First-principles data

We ran r2SCAN on the (20-21) surface of La3Zn3Ge2SbO14 (P321) (remark: may be polar) and found that its surface energy σ is 1.07 J/m². We ran r2SCAN on the (01-12) surface plane of hexagonal samaria (P-3m1) and found that its surface energy σ is 1.12 J/m². When ZrO2 (amorphous) is measured, the mean surface energy is 0.7 J/m² (surface enthalpy, derived from experimental data). When the (101) surface plane of anatase-type zirconium dioxide (I41/amd) is calculated with PBEsol, the surface energy σ is 0.89 J/m². We ran r2SCAN on the (021) surface plane of In4 K1 Ni1 (Cmcm) (spin-paired calculation) (remark: perhaps lowered by a distortion) and found that its surface energy σ is 0.53 J/m². We ran r2SCAN on the (130) surface plane of Be1 Cu3 Li1 S6 Se1 Si2 (Cc) and found that its surface energy σ is 0.44 J/m². When the (011) surface plane of Ca7 Cu8 Ni1 O16 (Amm2) is calculated with r2SCAN, the surface energy σ is 1.14 J/m². When the (100) surface of spinel MgSc2Se4 (Fd-3m) is calculated with r2SCAN (remark: may be polar), the surface energy σ is 0.71 J/m². We ran r2SCAN on the (101) surface plane of Au1 La1 Pt1 Sn2 (P21/m) and found that its surface energy σ is 1.01 J/m². When the (012) surface plane of Ba1 In4 Ir1 (Pmma) is calculated with r2SCAN, the surface energy σ is 0.76 J/m². When the (01-11) surface of SiSbH (P-3m1) is calculated with r2SCAN+D4, the surface energy σ is 0.25 J/m². When the (010) surface plane of ordered Hf0.25Ti0.75O2 (P-1) is calculated with r2SCAN+rVV10, the surface energy σ is 0.99 J/m². We ran r2SCAN+rVV10 on the (101) surface plane of chalcopyrite silver aluminum telluride and found that its surface energy σ is 0.45 J/m². When the (211) surface plane of copper orthoborate (I-4) is calculated with r2SCAN+U+rVV10 (remark: may be polar), the surface energy σ is 1.08 J/m². When the (10-11) surface plane of Al1 N4 Ti4 (P63/mmc) is calculated with r2SCAN, the surface energy σ is 2.71 J/m². We ran LDA on the (010) surface plane of Si4 Y5 (Pnma) and found that its surface energy σ is 1.34 J/m². We ran PBEsol on the (210) surface of Hf2In4Sn (P4/mbm) and found that its surface energy σ is 1.10 J/m². When the (011) surface plane of O4 Ta1 V1 (P2/c) is calculated with r2SCAN+rVV10, the surface energy σ is 1.54 J/m². We ran r2SCAN on the (20-25) surface plane of Ca3 O1 Sn1 (R-3m) and found that its surface energy σ is 1.00 J/m². When the (100) surface of zinc-blende CdSe (F-43m) is calculated with r2SCAN+rVV10, the surface energy σ is 0.58 J/m². When the (100) surface plane of As4 Li7 V1 (C2/c) is calculated with r2SCAN+rVV10, the surface energy σ is 0.63 J/m². We ran r2SCAN on the (110) surface plane of Cd4 Re25 (I-43m) and found that its surface energy σ is 2.85 J/m². We ran r2SCAN on the (013) surface of Ni2Pb3Bi4 (Pmn21) (no spin) and found that its surface energy σ is 0.21 J/m². We ran r2SCAN on the (01-12) surface of Al2V4O9 (P-3c1) and found that its surface energy σ is 1.42 J/m². We ran r2SCAN on the (111) surface of ZrVIr (Amm2) and found that its surface energy σ is 2.60 J/m². When the (110) surface plane of Pt7 Sc1 (Fm-3m) is calculated with r2SCAN, the surface energy σ is 1.92 J/m². We ran r2SCAN+rVV10 on the (1-20) surface plane of Be2 Gd1 Hg16 Li1 Se20 (P1) and found that its surface energy σ is 0.36 J/m². When the (010) surface plane of fergusonite lanthanum niobate (C2/c) is calculated with r2SCAN, the surface energy σ is 0.70 J/m². We ran r2SCAN+rVV10 on the (111) surface plane of In1 Rh2 Zn1 (Fm-3m) and found that its surface energy σ is 2.40 J/m². We ran r2SCAN on the (11-22) surface plane of Co2 Hf1 (P63/mmc) and found that its surface energy σ is 2.46 J/m². We ran r2SCAN+U on the (120) surface plane of manganese metasilicate clinopyroxene and found that its surface energy σ is 1.02 J/m². When the (30-1) surface of Ag2Ga2Te3Se (C2) is calculated with r2SCAN+rVV10, the surface energy σ is 0.44 J/m². When the (13-41) surface of Sr15GeO16 (R3m) is calculated with r2SCAN, the surface energy σ is 0.75 J/m².